Calculated properties

| crystal | case | functional | remark | result |
|---|---|---|---|---|
| clean GaAs(110) surface | surface Ga atom (bonded to 3 As, and to N of the adsorbate; 0.1 Å below the adsorbate-free surface's top heavy atom; one of 2 alike) beside the adsorbed product of the step Ti(NMe2)4 → Ti(NMe2)3* + NMe2*, coverage 0.74 × 10¹⁴ cm⁻² | r2SCAN ΔSCF on r2SCAN+rVV10 geometries | its lab check passed, but had no case like this; its calibration, in a metal, may not carry over; the product may have lower forms | core-level Ga 2p3/2 binding energy (from the vacuum level of the adsorbate-free surface, calibrated to one measured line) 1121.60 eV |
| hydroxylated MgO(111) (13.1 bridging OH/nm²) | Ga atom (bonded to 3 C, and to O of the surface) of intact adsorbed GaMe3, coverage 1.09 × 10¹⁴ cm⁻² | HSE06 ΔSCF on r2SCAN+rVV10 geometries | its lab check passed, but had no case like this; its calibration, in a metal, may not carry over | core-level Ga 2p3/2 binding energy (from the vacuum level of the adsorbate-free surface, calibrated to one measured line) 1119.62 eV |
| OH-terminated β-Ga$_{2}$O$_{3}$(010) with 5.8 terminal and 5.8 bridging hydroxyls per nm² | surface Ga atom (bonded to 5 O, and to O of the adsorbate; 1.7 Å below the adsorbate-free surface's top heavy atom) beside reacted HCOOH (split into CHO2 (on Ga) and H (on O)), coverage 0.73 × 10¹⁴ cm⁻² | PBEsol ΔSCF on r2SCAN+rVV10 geometries | its lab check passed, but had no case like this; its calibration, in a metal, may not carry over; other products may be lower | core-level Ga 2p3/2 binding energy (from the vacuum level of the adsorbate-free surface, calibrated to one measured line) 1122.23 eV |
| (2×2)-O_hcp/Ru(0001) at θ_O = 0.25 | Ga atom (bonded to 3 Cl, and to O of the surface) of intact adsorbed GaCl3, coverage 0.99 × 10¹⁴ cm⁻² | RPBE ΔSCF on r2SCAN+rVV10 geometries | its lab check passed, but had no case like this; its calibration, in a metal, may not carry over; at best metastable, as a reacted form is lower | core-level Ga 2p3/2 binding energy (from the Fermi level, calibrated to one measured line) 1117.76 eV |